| Compound | Space group | Case | Theory | Result |
|---|---|---|---|---|
| In3GaTe3Se | Cm | -1.5% uniaxial strain along [010] | r2SCAN | computed VBM–CBM gap 0.00 eV |
| La2Ru2GaSi | P4mm | - | HSE12s+SOC | volume per atom 22.3 A^3/atom |
| BaSrRhH5 | Imm2 | - | LDA | effective mass of electrons 0.69 m0 |
| Cr2Te3 | R-3 | - | PBEsol | E_f -0.13 eV/atom |